DFT results

The etch step CH3F(g) → CH3 (on 3 Ti) + F (on 3 Ti) (CH3F breaking its C-F bond) on bare TiN(111), ending in Ti (0.93 nm² cell) was studied in r2SCAN+rVV10 (remark: not checked against measurements; r2SCAN+rVV10's magnetism here may be an artefact), where its transition-state energy (relative to the separated reactants) equals -0.25 eV.
Within PBE0-D3(BJ) on r2SCAN+rVV10 geometries, the reaction Al-O + H2 → Al-H + H-O of one molecule with one Al-O bond in amorphous HfAl$_2$O$_5$ network (one representative bond, d(Al–O) = 1.82 Å, forming ∠Al–O–Al = 98° and 132°, attacked Al bound to 5 O, leaving O to 3 Al) (remark: barely checked against measurements; a learned potential made the glass; other bonds change too; probably about 0.2 eV too low, to judge by coupled cluster on molecules; the search is unsure in glasses with a metal; the attacked bond doesn't fully break) is found to have a transition-state energy (relative to the free gas and the empty glass) of 2.44 eV and an activation barrier (from the molecule's lowest state beside the bond) of 1.44 eV.